{"compound": "Ni4Pd3IrSi8", "space_group": "Cm", "system": "neutral Pd_i defect, 32-atom cell", "method": "DFT (r2SCAN)", "largest shift of a host atom [Å]": 2.374}
{"compound": "Cu2AuPdLu4", "space_group": "Pm", "method": "vdW-DF-cx", "density of states within about 0.4 eV of the Fermi level [states/eV per atom]": 0.662}
{"compound": "HgSb2SeSCl2", "space_group": "Cm", "method": "DFT (PBEsol)", "formation energy [eV per atom]": -0.45}
{"compound": "hexagonal ZrP", "space_group": "P63/mmc", "system": "Hf substituting for Zr, 1 in 16", "method": "SCAN", "remark": "doubtful: it includes the strain energy of another functional's geometry", "substitution energy [eV]": 0.31}
{"compound": "ordered CdS0.6Te0.4", "space_group": "Cm", "expt.": "CdS0.6Te0.4 (alloy): optical gap = 1.54 eV (film, direct allowed transition, Tauc plot)", "method": "hybrid DFT (HSE06)", "calculated widest gap near the Fermi level [eV]": 1.321, "calculated gap between filled and empty levels [eV]": 1.321}
{"compound": "(001)-oriented CaO2 surface", "space_group": "Immm", "system": "9.1 Å film", "method": "DFT-LDA", "electron affinity [eV]": 2.34}
{"compound": "Cd3PbSSe3", "space_group": "Pmm2", "method": "DFT (PBEsol)", "mean electronic relative permittivity": 7.447, "long-wavelength refractive index (mean over directions)": 2.729}
{"compound": "MoCo5Pt6", "space_group": "Immm", "method": "PET-OMat-S (machine-learned potential)", "lowest optical phonon at the zone centre (negative if imaginary) [cm⁻¹]": 83.06}
{"compound": "V3Nb4C2N5", "space_group": "Imm2", "system": "Ta_Nb defect (site 3 of 4), 12.5% Ta", "method": "hybrid DFT (HSE06)", "net spin moment of the cell [μB]": 8.139, "largest spin moment on one atom [μB]": 1.631}
{"compound": "BaMg2Zn2Ge2", "space_group": "R-3m", "system": "Ga substituting for Ge, 1 in 8", "method": "DFT (PBEsol)", "substitution energy [eV]": 0.09}
{"compound": "kutnahorite (MnCaC2O6)", "method": "LDA+U", "largest spin moment on one atom [μB]": 4.664}
{"compound": "Ga8RuU2", "space_group": "P4/mmm", "system": "In_Ga defect (site 2 of 3), 6.25% In", "method": "DFT (PBEsol)", "remark": "not the ground state; doubtful", "net spin moment of the cell [μB]": 6.709}
{"compound": "NiCdF4", "system": "(010) surface slab, about 10 Å thick ({110} on the underlying tetragonal axes), with H for the outermost F", "method": "DFT (r2SCAN)", "largest spin moment on one atom [μB]": 1.754}
{"compound": "IrSb", "space_group": "P63/mmc", "system": "Cu_Ir defect, 1 in 24", "method": "DFT (r2SCAN)", "density of states within about 0.4 eV of the Fermi level [states/eV per atom]": 0.446}
{"compound": "(100)-oriented Ir2Si surface", "space_group": "Pnma", "system": "10.5 Å film", "method": "DFT-LDA", "remark": "doubtful: it includes the strain energy of another functional's geometry", "surface energy [J/m²]": 3.15}
{"compound": "Al2Sr3Si2", "space_group": "C2/m", "system": "Ge_Al defect, 1 in 10", "method": "DFT (r2SCAN)", "density of states within about 0.4 eV of the Fermi level [states/eV per atom]": 0.304}
{"compound": "Hf2SiAsTe2", "space_group": "P-4m2", "system": "atomically thin sheet, 1 layer", "method": "r²SCAN+D3(BJ)", "cleavage energy [J/m²]": 0.45}
{"compound": "Cs2RbI3", "space_group": "Immm", "method": "DFT (r2SCAN)", "calculated band gap [eV]": 4.42}
{"compound": "Pd4Au5", "system": "(001) film, about 12 Å thick ({100} on the underlying cubic axes), with Zn for the outermost Au", "method": "DFT (PBEsol)", "mean distance to the nearest neighbour [Å]": 2.725, "height between the outermost atoms [Å]": 9.842, "distance from a replaced site to the nearest atom of the rest of the film [Å]": 2.659}
{"compound": "Ru2PtNiAl4", "space_group": "P4/mmm", "system": "Cu substituting for Ni, 1 in 4", "method": "DFT (r2SCAN)", "density of states within about 0.4 eV of the Fermi level [states/eV per atom]": 0.259}
{"compound": "(010)-oriented Ta2CaO6 surface", "space_group": "C2/m", "system": "3.8 Å film", "method": "DFT (r2SCAN)", "ionization potential [eV]": 7.48}
{"compound": "V4Pt5Au", "space_group": "P4/mmm", "method": "PET-OMat-S (machine-learned potential)", "volume [Å³ per atom]": 14.8}
{"compound": "α-PbO", "space_group": "P4/nmm", "system": "Ge substituting for Pb, 1 in 16", "method": "r²SCAN+rVV10", "lattice constant a [Å]": 3.959, "lattice constant c [Å]": 4.965, "mean distance from the doped site to its 4 nearest neighbours [Å]": 2.041, "change in volume per atom [%]": -2.142}
{"compound": "(0001)-oriented AlAg6 surface", "space_group": "R-3", "system": "7.0 Å film", "method": "hybrid DFT (HSE06)", "work function [eV]": 4.56}
{"compound": "(100)-oriented InIr2U2 surface", "space_group": "P4/mbm", "system": "3.8 Å film", "method": "DFT (PBEsol)", "work function [eV]": 3.30}
{"compound": "(11-20)-oriented Ti3VC3N surface", "space_group": "R3m", "system": "6.0 Å film", "method": "hybrid DFT (HSE06)", "remark": "doubtful: it includes the strain energy of another functional's geometry", "surface energy [J/m²]": 3.53}
{"compound": "(100)-oriented GaZn2La3 surface", "space_group": "Cmmm", "system": "10.5 Å film", "method": "r²SCAN+D3(BJ)", "surface energy [J/m²]": 0.97}
{"compound": "Zn3CdMgTe5", "space_group": "Imm2", "method": "PET-MAD-S 1.6 (machine-learned potential)", "bulk modulus [GPa]": 42}
{"compound": "USn3", "space_group": "Pm-3m", "system": "(111) surface, 5.2 Å film", "method": "DFT (PBEsol)", "remark": "not the ground state", "mean distance to the nearest neighbour [Å]": 3.188, "distance between the film's outermost nuclei [Å]": 2.854, "shortest distance between two atoms [Å]": 3.177}
{"compound": "AlCu7Y2", "space_group": "P-4m2", "system": "neutral Cu_Al defect, 40-atom cell, from the pure elements", "method": "MACE-MPA-0 (machine-learned potential)", "formation energy [eV]": 0.81}
{"compound": "(001)-oriented Pt2Co surface", "space_group": "Cmcm", "system": "3.8 Å film", "method": "optPBE-vdW", "net magnetic moment [μB per atom]": 0.94}
{"compound": "MoP", "space_group": "P3m1", "system": "Bi_Mo defect, 1 in 18", "method": "DFT (PBEsol)", "substitution energy [eV]": 5.93}